DFT results

Compound, Space group, Method, G [GPa], Young's modulus E [GPa]
tetragonal Br1 In5 Te4, No. 139, DFT-r2SCAN, 12, 32
tetragonal lanthanum indium telluride (LaInTe), No. 129, DFT-PBEsol, 24, 62
CuNb2O6, I222, r2SCAN+U, 82.4, 213
cubic Mg-Ir-Al compound Mg3Ir4Al, No. 229, DFT-PBEsol, 93, 238
monoclinic Al1 H2 Mo1 O4, No. 4, r2SCAN+U, 99, 245
Li6Mg7Ni12Ta2O27, P-3m1, r2SCAN+U, 101, 252
Cs3Sb2Br9, P-3m1, r2SCAN+rVV10, 9, 22
olivine-type Li2ZnBr4, -, r2SCAN+rVV10, 7, 17